{"compound": "amorphous-phase InGaZnO₄", "system": "O atom (bonded to 3 In; 3.75 Å from the defect) at an O vacancy holding one H (charge +1; as H on metal; the missing O was bonded to 1 In, 2 Ga and 1 Zn; nearest metals Zn at 2.0 Å, Ga at 2.2 Å, In at 2.3 Å, Zn at 3.3 Å and Ga at 3.4 Å)", "method": "DFT (r2SCAN)", "remark": "such values missed their lab check; a learned potential made the glass; includes a lasting rearrangement of the glass", "¹⁷O quadrupolar coupling constant C_Q [MHz]": 4.87, "asymmetry ηQ of the quadrupole coupling tensor": 0.88}